Simulation summary

Ba2Co3O5 in Immm by GGA-PBEsol → formation energy -1.55 eV per atom
Mo2AsP2 in Cm by HSE → formation energy -0.48 eV per atom
SnW5 in Cmmm by PET-MAD-S 1.6 (machine-learned potential) → formation energy 0.35 eV per atom
L21-AlNi2Ti by r²SCAN → formation energy -0.65 eV per atom